We ran HSE06 hybrid DFT on V2PdGa (P4/mmm) and found that its theoretical band-gap energy is 0.0 eV. When tetragonal InAlSb2 (P-4m2) (ε_biax = -1% in the (001) plane) is calculated with HSE06 hybrid DFT, the theoretical band-gap energy is 1.2 eV. We ran GLLB-SC on rocksaline MgMoN2 (at a pressure of 6 GPa) and found that its theoretical band-gap energy is 1.2 eV. We ran HSE06 hybrid DFT on monoclinic BaGaTaO5 (C2/c) and found that its theoretical band-gap energy is 5.0 eV. When monoclinic GeFBr (C2/m) is calculated with DD-RSH-CAM, the theoretical band-gap energy is 4.6 eV. When trigonal GeBiSe3 (P-31m) is calculated with DSH, the theoretical band-gap energy is 1.0 eV. When tetragonal AgZn2GaS4 (I-42m) is calculated with DFT (PBEsol), the theoretical band-gap energy is 1.5 eV. We ran r2SCAN meta-GGA on monoclinic Rb2NaInBr4 (P2/m) and found that its theoretical band-gap energy is 3.2 eV. We ran HSE06 hybrid DFT on Sn4Se3Te (R-3m) (+1.5% biaxial strain in the (0001) plane) and found that its theoretical band-gap energy is 0.0 eV. When MgLaNO (Pmc21) is calculated with r2SCAN meta-GGA, the theoretical band-gap energy is 1.4 eV. We ran HSE06 hybrid DFT on orthorhombic MoWO6 (Pma2) and found that its theoretical band-gap energy is 2.6 eV. We ran r2SCAN meta-GGA on monoclinic Y6AlGaSe4 (C2/m) (ε_biax = +1% in the (001) plane) and found that its theoretical band-gap energy is 0.0 eV.